When GdAg2FeO4 in P-3m1 is calculated with r2SCAN+U, the electron density of states mass is 6.8 m_e, the effective density of conduction states at 300 K is 4.4e+20 per cm³, the distance to the next conduction band of its spin is 0.06 eV, the hole mass is 2.4 m_e, the hole density of states mass is 2.9 m_e and the effective density of valence states at 300 K is 1.3e+20 per cm³.

When barium orthothiophosphate (Ba3P2S8) in #164 is calculated with r2SCAN+rVV10, the electron density of states mass is 0.50 m_e, the effective density of conduction states at 300 K is 8.9e+18 per cm³, the distance to the next conduction band is 0.43 eV, the hole mass is 0.79 m_e, the hole density of states mass is 1.6 m_e and the effective density of valence states at 300 K is 5.2e+19 per cm³.

When CuFeP2O7 in #1 is calculated with r2SCAN+U, the electron density of states mass is 9.8 m_e, the effective density of conduction states at 300 K is 7.8e+20 per cm³, the distance to the next conduction band of its spin is 2.61 eV, the hole mass is 21 m_e, the hole density of states mass is 18 m_e and the effective density of valence states at 300 K is 1.9e+21 per cm³.

We ran r2SCAN+rVV10 on Ba3Sr3As4P2 in #189 and found that its electron density of states mass is 0.40 m_e, its effective density of conduction states at 300 K is 6.3e+18 per cm³, its distance to the next conduction band is 0.52 eV, its hole mass is 0.97 m_e, its hole density of states mass is 1.6 m_e and its effective density of valence states at 300 K is 4.8e+19 per cm³.

We ran r2SCAN+rVV10 on GaPaCl5 in #15 and found that its electron density of states mass is 21 m_e, its effective density of conduction states at 300 K is 2.5e+21 per cm³, its distance to the next conduction band of its spin is 0.12 eV, its hole density of states mass is 29 m_e, its effective density of valence states at 300 K is 4e+21 per cm³ and its distance to the next valence band of its spin is 1.95 eV.

We ran r2SCAN on Sr2PaO4 in #55 and found that its electron density of states mass is 0.68 m_e, its effective density of conduction states at 300 K is 1.4e+19 per cm³, its distance to the next conduction band of its spin is 0.33 eV, its hole mass is 43 m_e, its hole density of states mass is 33 m_e and its effective density of valence states at 300 K is 4.7e+21 per cm³.

When Cs2EuAt4 in #139 is calculated with r2SCAN+rVV10, the electron density of states mass is 0.28 m_e, the effective density of conduction states at 300 K is 3.8e+18 per cm³, the distance to the next conduction band of its spin is 0.13 eV, the hole density of states mass is 37 m_e, the effective density of valence states at 300 K is 5.6e+21 per cm³ and the distance to the next valence band of its spin is 0.00 eV.

When BaLaSi4N7 in #186 is calculated with r2SCAN, the electron density of states mass is 0.45 m_e, the effective density of conduction states at 300 K is 7.6e+18 per cm³, the distance to the next conduction band is 0.53 eV, the hole mass is 2.1 m_e, the hole density of states mass is 5.0 m_e and the effective density of valence states at 300 K is 2.8e+20 per cm³.